{"compound": "Ga2Ca3O6", "space_group": "I4/mmm, tetragonal", "method": "HSE06", "calculated largest gap near EF [eV]": 3.285, "calculated energy separation between the highest filled and lowest empty states [eV]": 3.285}
{"compound": "A15 Cr", "system": "Mg on a lattice site (Mg(Cr)) (14-fold site), 1 of 32 replaced", "method": "r2SCAN", "ΔE_sub [eV]": 2.55}